Calculated properties

crystal; symmetry; system; functional; result
ThZrN2; R-3m; -; r²SCAN; magnetic moment 0.00 μ_B/atom
CdAl2Se4; R-3m; -; HSEsol; enthalpy of formation -0.85 eV/atom
Zn4TlAs3; R-3m; -; r2SCAN+rVV10; "crystal density 6.72 g/cm^3; energy above the lowest-energy combination of other phases 10 meV atom⁻¹; cohesive energy E_c 2.45 eV/atom; DOS(E_F) 0.08 per eV per atom"
tetragonal MoSiN2; I-42d; -; r2SCANh; V/N 11.0 Å³ per atom
ZrVNi; Cmcm; -; GGA-PBE; enthalpy of formation -0.23 eV/atom
LaZnNS; R3m; -; r2SCAN+rVV10; "crystal density 5.32 g/cm^3; cohesive energy E_c 4.85 eV/atom"
orthorhombic RaBa2Cl6; Immm; -; r²SCAN; ε_∞ (r2SCAN) 2.76
orthorhombic Na2Ni3Se4; Immm; -; r²SCAN; "crystal density 5.21 g/cm^3; energy above the lowest-energy combination of other phases 75 meV atom⁻¹; cohesive energy E_c 3.48 eV/atom"
RbTl3Br2Cl2; R-3m; gap: HSE06, wavelength: 589, thickness: 500; an independent-particle absorption spectrum (r2SCAN+rVV10, shifted to HSE06's gap); Abbe number V_d 16.1
orthorhombic GaSbTe; Pmc21; -; rev-vdW-DF2; "computed smallest direct bandgap minus fundamental bandgap of an isolated layer 0.00 eV; isolated-layer ionization energy IE (work function if metallic) 5.16 eV; vacuum potential step across an isolated monolayer 0.00 eV; computed band gap increase from bulk to freestanding monolayer 0.23 eV; net magnetic moment per unit area of a freestanding monolayer 0 μB per nm²"
ScTa3N4; P63/mmc; -; r²SCAN; magnetic moment 0.00 μ_B/atom
tetragonal MgTi2CrPt4; I4/mmm; -; r²SCAN; V/N 15.2 Å³ per atom
monoclinic NiSnO2(OH)2; Pc; -; HSE; computed band gap 3.73 eV
trigonal Li2CeN2; P-3m1; -; r²SCAN; "shear modulus of elasticity 67.9 GPa; Young's modulus 171 GPa"
Y2Th2GeTe5; P2/m; -; r2SCAN+rVV10; magnetic moment 0.00 μ_B/atom
chalcopyrite magnesium germanium phosphide; -; -; r2SCAN+rVV10; enthalpy of formation -0.39 eV/atom